Formula	Symmetry	Case	Theory	Remark	Result	experimental value
Hf4PtSi5	Pmmm	no spin	r2SCAN	-	enthalpy of formation -0.8 eV atom⁻¹	-
Ca₆CoPd₈Si₃(001) slab	C2/m, no. 12	without spin polarization	PBEsol	-	surface energy per unit area 1.2 J m⁻²	-
MnTiO₃F	Cc, no. 9	-	r²SCAN+U	-	crystal density 4.38 g/cm³; energy above the lowest-energy combination of other phases 14 meV per atom	-
BeMoO4	I-4	(301) surface	r2SCAN	-	surface energy per unit area 0.4 J m⁻²	-
CuMgAuO₂	P4/mmm, no. 123	-	r2SCAN	-	crystal density 8.58 g/cm³; energy above the lowest-energy combination of other phases 248 meV per atom; energy of cohesion 4.19 eV atom⁻¹; electronic density of states at the Fermi level N(EF) 0.28 per eV per atom	-
Ta4Si	P42/m	-	r2SCAN	-	crystal density 14.77 g/cm³; energy above the lowest-energy combination of other phases 131 meV per atom; energy of cohesion 7.56 eV atom⁻¹; electronic density of states at the Fermi level N(EF) 1.02 per eV per atom	-
In₂GeO₂	P2/m, no. 10	-	r2SCAN	-	net magnetic moment μ 0.0 Bohr magnetons per atom	-
Si3S7	P1	-	r²SCAN+rVV10	-	enthalpy of formation -0.7 eV atom⁻¹	-
Ba12Lu5Bi9O42	C2/m	-	LDA	-	crystal density 8.20 g/cm³; energy above the lowest-energy combination of other phases 29 meV per atom	-
InSnBSe₅	P1̄, no. 2	-	r²SCAN+rVV10	-	computed band gap 0.5 eV	-
Mg₄Mo₂O₉	C2/c, no. 15	-	a test of r²SCAN+U's magnetic order (no splitting calculated)	not an altermagnet	mean altermagnetic spin-splitting energy calculated with the HSE06 hybrid functional 0.000 eV	-
Co2Hf2NbN5	C2/m	-	r2SCAN	-	computed band gap 0.8 eV	-
Hf₂Mn₄AuGa₂C₃	Cmcm, no. 63	-	r2SCAN	-	V/N 13 A^3/atom	-
Cs₄Fe₂Mo₂O₁₁	P2₁/m, no. 11	-	r2SCAN	-	largest atomic magnetic moment 3.47 Bohr magnetons; saturation magnetization 0.00 T; E(lowest non-FM order) − E(FM) -426 meV per magnetic atom	-
Li₃CuMn₈O₁₆	Pmm2, no. 25	-	r²SCAN+U	-	bulk modulus B 139 GPa	-
Y4Co3TiO14	R-3m	-	r²SCAN+U	the magnetic order is undecided	largest atomic magnetic moment 1.13 Bohr magnetons; saturation magnetization 0.05 T; E(lowest non-FM order) − E(FM) -6 meV per magnetic atom	-
Mg₄Pd₇Sb₄	P4̄3m, no. 215	-	r2SCAN	-	net magnetic moment μ 0.0 Bohr magnetons per atom	-
Hf2Si	Fddd	(011) surface	r2SCAN	-	surface energy per unit area 2.3 J m⁻²	-
Mn2TaMoO6	R3	start: HSE06	spin-polarised G0W0@HSE06	-	onset of empty d states above EC in HSE06-based G0W0 0.00 eV	-
FeCoAl₄	P4/mmm, no. 123	-	PBEsol	-	V/N 13 A^3/atom	-
Ni₂Ge₃O₈	R3̄m, no. 166	-	r²SCAN+U	-	V/N 11 A^3/atom	-
Fe2O3	C2/c	-	r²SCAN+U	-	enthalpy of formation -1.7 eV atom⁻¹	Fe2O3 (trigonal, R-3c): formation enthalpy -822.2 kJ/mol (293 K)
AuGaGeO₅	P1̄, no. 2	-	r2SCAN	-	enthalpy of formation -1.3 eV atom⁻¹	-
NaFeO₃	C2/m, no. 12	-	r2SCAN	-	crystal density 3.81 g/cm³; energy above the lowest-energy combination of other phases 44 meV per atom; energy of cohesion 4.31 eV atom⁻¹	-